Simulation summary

GGA-PBEsol gives Hf3TiN4 (Pm-3m) (+3% biaxial strain in the (001) plane, other dimensions held) a calculated electronic band gap of 0.0 eV.

HSE03 predicts that bismuth(III) oxide (No. 167) (with the lattice vectors of Tl2O3) has a calculated electronic band gap of 2.3 eV. As measured, unstrained Bi2O3 (P21/c) has a band gap of 2.8 eV (approximate).